Calculated properties

elementary step C2H6* + * → C2H5* + H* on Ru(0001) by optB88-vdW//rev-vdW-DF2 (remark: not checked against measurements) => reaction energy for separately adsorbed reactants and products -0.13 eV